am-InGaZnO4, O atom (bonded to 2 Ga and 2 Zn; 2.43 Å from the defect) at interstitial H (charge -1; as H on metal; nearest metals Zn at 1.7 Å, Ga at 1.8 Å, Zn at 2.7 Å, Ga at 2.9 Å and Zn at 3.0 Å) by r2SCAN (remark: not checked against measurements; a learned potential made the glass; usually not the lowest form at this charge; without the cell's charged background, about 0.2 eV higher per unit of positive charge; with the core hole its sign may differ) → initial-state O 1s binding-energy shift (relative to its element's mean in the defect-free film) -0.13 eV, initial-state O 1s binding-energy shift (relative to the same atom without the defect) -0.38 eV